Simulation summary

formula & space group & system & functional & remark & result \\
\hline
Ta2WMo2 & Fmm2 & (010) surface, 4.6 Å film & r2SCAN+SOC & - & density of states within about 0.2 eV of the Fermi level 1.122 states/eV per atom \\
orthorhombic Cd5ZnSe5Te & Pmm2, #25 & Au incorporated on the Cd sublattice (Au_Cd) (site 5 of 5), sublattice concentration 1/10 & DFT-r2SCAN & - & lattice constant a 4.274 Å; lattice constant b 4.301 Å; lattice constant c 18.60 Å; mean distance from the doped site to its 4 nearest neighbours 2.594 Å; change in volume per atom -0.999 % \\
(110) orthorhombic B2NP surface & Pmc2_1, #26 & 7.5 Å thin film & WC & - & ionization potential 5.20 eV \\
monoclinic NiGeP3 & Cc, #9 & - & DFT-r2SCAN & - & density of states within about 0.4 eV of the Fermi level 0.299 states/eV per atom \\
(001) orthorhombic intermetallic ScPdIn2 surface & Cmcm, #63 & 3.6 Å thin film & DFT-HSE06 & doubtful: it includes the strain energy of another functional's geometry & surface energy 1.37 J/m² \\
(100) monoclinic Cd6SSe4Te surface & C2, #5 & 12.9 Å thin film & DFT (LDA) & - & ionization potential 5.71 eV \\
trigonal lithium palladium bromide Li2PdBr6 & P-31m, #162 & two-dimensional crystal, 3 monolayers & HSEsol & - & electron affinity 5.66 eV \\
monoclinic yttrium chromium manganese oxide Y2CrMnO6 & P2_1/c, #14 & - & HSEsol & not the ground state & largest spin moment on one atom 3.448 μB \\
NiFe & I41/amd & (101) surface, 12.5 Å film & HSE12s & - & computed band gap 0.00 eV \\
rhombohedral strontium nickel iridium oxide Sr3NiIrO6 & R-3c, #167 & neutral Ir interstitial (Ir_i), 44-atom supercell & DFT-r2SCAN & - & largest shift of a host atom 1.445 Å \\
orthorhombic InAl3AsP3 & Pmm2, #25 & - & DFT (LDA) & - & volume 21.7 Å³ per atom \\
Au2Ni3Sn2 & R-3m & - & DFT-r2SCAN & - & volume 15.7 Å³ per atom \\